Simulation summary

cubic perovskite rubidium trifluoromanganate, -2% biaxial strain in the (001) plane | CHGNet 0.3.0 (machine-learned potential) | mean atomic volume: 16 A^3/atom
GeTi3O8 in P2/m | PBEsol+U | electron effective mass m*: 0.81 m0